compound; space group; system; theory; closest separation of the Fe atom pair [angstrom]
Fe1 In4 N4 Ti7; P-6m2; long dopant–dopant distance; r²SCAN; 4.708
Zn25Fe2Se27; Imm2; close pair; r²SCAN; 4.039
Pt4In7Fe; Amm2; middle pair; r²SCAN; 4.472
Ag2 Al9 Fe1 Ti4; Cm; long dopant–dopant distance; r²SCAN; 4.846
Au16 Fe2 Ti9; C2/m; long dopant–dopant distance; r²SCAN; 4.098
Mg2FeCu7In2; Pm; far pair; r²SCAN; 4.951
Co7 Fe1 Ti8; I4/mmm; near configuration; r²SCAN; 2.996